According to rVV10, InScSeTe2 in R-3m has an E_f of -0.76 eV atom⁻¹. At the r2SCAN level, LiLu2NbO6 in R3 (remark: without LO-TO splitting) shows a highest optical phonon frequency at Γ of 725 cm^-1. At the TASK level, monoclinic CaBiSe₃ in No. 12 shows an electron effective mass of 0.33 m_0. According to PBEsol, tetragonal SrCo₂Pb₂ in No. 139 (remark: without LO-TO splitting) has a highest optical phonon frequency at Γ of 216 cm^-1. At the LDA level, orthorhombic NaSbS₃ in No. 36 shows a mean atomic volume of 21.4 Å^3/atom. At the PET-OMAD-S (machine-learned potential) level, NbAl3 in Pm-3m (remark: without LO-TO splitting) shows a highest optical phonon frequency at Γ of 321 cm^-1. At the r2SCAN level, orthorhombic TaNb₄Mo in No. 65 (uniaxially strained by +1% along [100]) shows a longest Nb–neighbour distance in the first coordination sphere of 3.312 Å and a ⟨ε⊥⟩ of -0.345 %. According to PBEsol, RbMgH2Cl in P4/mmm has a mean atomic volume of 18.3 Å^3/atom.